DFT results

amorphous InGaZnO4 with 6.9 OH per nm², band of the bend of OH bonded to two Zn (mixed with the bend of OH bonded to Ga; the higher in wavenumber of 2 such; one mode per cell) at the reacting site before the step O-H* + O-SiH2(NEt2)* → (O)2SiH2* + HNEt2 (earlier: SiH2(NEt2)2 binds at O-H and loses NEt2 as HNEt2), 1.2 nm² cell by DFT (PBEsol) (remark: such values missed their lab check in r2SCAN+rVV10; one small patch, and a learned potential made the glass) -> ν̃_harm 930 1/cm
N2H4 on CO-precovered Rh(111) (9.9 CO/nm²), 1.01 nm² cell by rev-vdW-DF2 -> net QTAIM charge on the adsorbate 0.45 e, Δφ on adsorption -0.63 eV, highest adsorbate normal-mode frequency (harmonic approximation) 3347 1/cm